Within rev-vdW-DF2, SnCl$_{4}$ adsorbed on the Ru(0001)(2×2)-O surface with O in hcp hollows at 1/4 ML (coverage 0.99 per nm², reacted: split into SnCl3 (on O and Ru) and Cl (on Ru), 1 Sn-Cl bond opened) is found to have a length of the shortest adsorbate-to-surface Cl-Ru bond of 2.46 Å.